Computed values

Task: estimate the r2SCAN+U result for a neutral V vacancy in Co2V2O7 [P21/c] (site 4e at 0.36 0.74 0.03, V-rich).
Answer: ΔEf 10.07 eV

Q: What does r²SCAN give for a neutral O vacancy (V_O) in CaGe₄O₉ [C2, #5] (Wyckoff position 4c at (0.2, 0.42, 0.49), O-rich limit)?
A: The ΔEf is 3.56 eV.

Task: estimate the r2SCAN+U result for a neutral Nb vacancy (V_Nb) in langasite-type NbFe₃Sr₃Si₂O₁₄ (in the niobium-rich limit).
Answer: ΔEf 14.21 eV

Task: estimate the r2SCAN+U result for a neutral Mn vacancy (V_Mn) in Mn₅Sr₅O₁₃ [P4/m, #83] (4k site at (0.1, 0.69, 0.5), Mn-rich conditions).
Answer: ΔEf 5.76 eV

Task: estimate the r²SCAN result for a neutral Ti vacancy (V_Ti) in h-Al₂Ti (in the titanium-rich limit).
Answer: ΔEf 2.29 eV

Task: estimate the r²SCAN result for a neutral vanadium vacancy (Vac_V) in B-divanadium pentoxide [C2/c, #15] (in the vanadium-rich limit).
Answer: ΔEf 11.54 eV

Q: What does r²SCAN give for a neutral O vacancy (V_O) in Zr₃HfO₈ [P1̄, #2] (O-rich chemical potentials, position 2i, (x, y, z) = (0.05, 0.98, 0.38))?
A: The ΔEf is 6.54 eV.

Q: What does r2SCAN+U give for a neutral O vacancy in VO2 [P4/ncc] (site 16g at 0.09 0.09 0.38, O-rich)?
A: The ΔEf is 3.97 eV.

Task: estimate the r²SCAN result for a neutral As vacancy (V_As) in alpha-copper(II) orthoarsenate [P2₁/c, #14] (in the arsenic-rich limit).
Answer: ΔEf 7.62 eV

Q: What does r2SCAN+rVV10 give for a neutral O vacancy (V_O) in tin(II) oxide [Cmce, #64] (in the oxygen-rich limit) (remark: Another defect let the crystal relax to a form that is 35 meV per atom lower, so the crystal is unstable at 0 K, and these numbers are for the undistorted form)?
A: The ΔEf is 3.88 eV.

Task: estimate the r²SCAN result for a neutral Sm vacancy (V_Sm) in CoSmGe [Pnma, #62] (in the samarium-rich limit).
Answer: ΔEf 3.07 eV

Q: What does r²SCAN give for a neutral As vacancy in CdAs [Pbca] (As-rich)?
A: The ΔEf is 1.83 eV.

Q: What does r²SCAN give for a neutral Mn vacancy (V_Mn) in Fe₃Mn [P6₃/mmc, #194] (in the manganese-rich limit) (remark: Another defect let the crystal relax to a form that is 8 meV per atom lower, so the crystal may be unstable, though in a metal so small a gain may come from the sampling of k-points)?
A: The ΔEf is 1.78 eV.

Task: estimate the r²SCAN result for a neutral Si vacancy (V_Si) in Ir₂Sm₃Si₂ [Cmcm, #63] (in the silicon-rich limit).
Answer: ΔEf 3.15 eV

Task: estimate the r²SCAN result for a neutral Ga vacancy (V_Ga) in Ga₂PtCa [Cmcm, #63] (in the gallium-rich limit).
Answer: ΔEf 1.59 eV

Q: What does r²SCAN give for a neutral B vacancy (V_B) in scandium dodecaboride [Fm3̄m, #225] (in the boron-rich limit)?
A: The ΔEf is 2.84 eV.